DFT results

crystal; symmetry; theory; remark; result
ZrN(100) on top of Sr4As2O(001); -; r2SCAN+rVV10; this method failed a lab check: work of separation; work of separation 0.792 J/m2
orthorhombic Ti3Sn; -; DFT (r2SCAN); -; atomic volume 18.1 Å3/atom
Li(100) on top of Y4C5(100); -; r2SCAN+rVV10; -; "work of separation 1.54 J/m2; minimum interfacial distance 2.19 angstrom; work function difference (Li minus Y4C5) -0.416 eV"
SrMg2Sb2(0001) on top of TiO2(101) (P42/mnm), lattice match 3; -; r2SCAN+rVV10; -; "work of separation 0.918 J/m2; minimum interfacial distance 2.00 angstrom; interface dipole Δ -0.630 eV"
P-4m2 InGaAs2(100) [zincblende (110)] on F-43m CdSe(110); -; r2SCAN+rVV10 with HSE06 band edges; -; "valence band discontinuity ΔEv (positive if higher in InGaAs2) 0.885 eV; conduction band discontinuity ΔEc (positive if higher in InGaAs2) 0.0533 eV"
Ca(111) on top of LaYO3(100), lattice match 2; -; r2SCAN+rVV10; -; "minimum interfacial distance 2.21 angstrom; interface dipole Δ 1.39 eV"
SmRh(110) deposited on Bi2O2Te(103); -; r2SCAN+rVV10 with HSE06 band edges; "this method failed a lab check: a barrier's change between two metals on one substrate; 4f levels left out"; p-type Schottky barrier height 0.384 eV
ZrCuGeAs; No. 129; DFT (r2SCAN); -; ΔEf -0.66 eV atom⁻¹
Sc3GaN; No. 221; DFT (r2SCAN); -; atomic volume 16.7 Å3/atom
LaTe(100) on top of MoSe2(0001); -; r2SCAN+rVV10; -; "minimum interfacial distance 3.05 angstrom; interface dipole Δ -1.51 eV"
LiOH(001) on top of SrBi2Ta2O9(100); -; r2SCAN+rVV10 with HSE06 band edges; -; "valence band discontinuity ΔEv (positive if higher in LiOH) -0.331 eV; conduction band discontinuity ΔEc (positive if higher in LiOH) 2.12 eV"
CaLa–HfO2 interface; -; r2SCAN with HSE06 band edges; "a learned potential made the glass; doubtful"; p-type Schottky barrier height 4.57 eV
AlInAs2(001) [zincblende (100)] on top of ZnF2(100); -; r2SCAN+rVV10 with HSE06 band edges; -; "valence band discontinuity ΔEv (positive if higher in AlInAs2) 5.31 eV; conduction band discontinuity ΔEc (positive if higher in AlInAs2) 0.552 eV"
Bi4O7(010) on top of Ag3PSe4(010); -; r2SCAN+rVV10 with HSE06 band edges; -; "valence band discontinuity ΔEv (positive if higher in Bi4O7) -0.875 eV; conduction band discontinuity ΔEc (positive if higher in Bi4O7) -0.112 eV"
Ru2B3(10-12) deposited on ScAlN2(010) [wurtzite (10-10)]; -; r2SCAN+rVV10 with HSE06 band edges; this method failed a lab check: a barrier's change between two metals on one substrate; "n-type Schottky barrier height 2.01 eV; p-type Schottky barrier height 2.20 eV"
Fm-3m Ag(111) on Cmcm Sr3Sn2O7(001), fit 2; -; r2SCAN+rVV10 with HSE06 band edges; this method failed a lab check: a barrier's change between two metals on one substrate; "n-type Schottky barrier height 1.26 eV; p-type Schottky barrier height 2.87 eV"